DFT results

PBEsol predicts that Pt3Pb7 in Im-3m has a theoretical band gap of 0.00 eV.

mBJ gives In<sub>3</sub>AlSbP<sub>2</sub>As in Ima2, orthorhombic a theoretical band gap of 0.79 eV.

optB88-vdW predicts that Y<sub>4</sub>IrTe<sub>3</sub> in Cmmm, orthorhombic (Cmmm configuration) has a theoretical band gap of 0.00 eV.

r²SCAN+rVV10 predicts that La<sub>2</sub>IrIn<sub>8</sub> in P4/mmm, tetragonal (+2% [110] uniaxial strain) has a theoretical band gap of 0.00 eV.

HSE06 predicts that Mg5ZnSe5Te in P3 has a theoretical band gap of 3.20 eV.

LDA gives Pd<sub>2</sub>NiSn in P4/mmm, tetragonal a theoretical band gap of 0.00 eV.

M06-SX gives In2Al4N5As in P3m1 a theoretical band gap of 0.00 eV.

HSE06 gives Ag<sub>2</sub>AlGaS<sub>4</sub> in I-42m, tetragonal a theoretical band gap of 2.24 eV.

r²SCAN predicts that MnNi<sub>2</sub>Bi<sub>3</sub>S<sub>6</sub> in C2/m, monoclinic has a theoretical band gap of 0.00 eV.

AM05 gives CsRb2MnO4 in I-42m a theoretical band gap of 1.16 eV.

HSE06+D3 gives Ga7AlTe2Se6 in P3m1 (at 2 GPa) a theoretical band gap of 1.30 eV.

HSE06 gives Nb<sub>2</sub>Cu in P6<sub>3</sub>/mmc, hexagonal a theoretical band gap of 0.00 eV.

GW (G0W0 from HSE06) gives BiNS2F6 in Cmmm (+0.75% shear strain between [100] and [010]) a theoretical band gap of 5.64 eV.

r²SCANh predicts that Sn2As2Te5 in P-3m1 (-1% biaxial strain in the (0001) plane) (remark: doubtful) has a theoretical band gap of 0.45 eV.

vdW-DF3-opt2 gives In<sub>2</sub>AsP in Imm2, orthorhombic a theoretical band gap of 0.00 eV.

r²SCAN gives LiCo<sub>2</sub>IO<sub>6</sub> in R3, rhombohedral (remark: doubtful: two programs disagree under PBEsol) a theoretical band gap of 0.72 eV.